First-principles data

formula	space group	system	theory	average outward relaxation of the first-neighbor shell around the defect [Å]	maximum host-atom displacement [Å]
HfWTi2O8	Cmm2, orthorhombic	neutral hafnium-on-titanium antisite defect (site 1 of 2), 24-atom cell	PBEsol	0.045	0.108